{"formula": "Al2CdSe2S2", "sg": "R-3m, No. 166", "xc": "HSE06+D3", "net spin moment [μB/atom]": 0.00}
{"formula": "TiRu4AlGe2", "sg": "I4/mmm", "xc": "r2SCAN", "shear modulus [GPa]": 111, "Young's modulus E [GPa]": 290}
{"formula": "zinc titanium nitride", "sg": "P3m1, No. 156", "case": "(11-20) face", "xc": "r²SCAN+rVV10", "surface energy per unit area [J m⁻²]": 1.72}
{"formula": "BiAs3O6", "sg": "P-1, No. 2", "case": "As-site Ge", "xc": "r²SCAN+rVV10, against HSE06's band edges", "remark": "relaxed again to an a axis 8% shorter than its try's", "deepest defect energy level (above the VBM or below the CBM, whichever is closer) [eV]": 1.88, "donor ionization energy [eV]": 1.91, "acceptor level above the VBM [eV]": 1.88}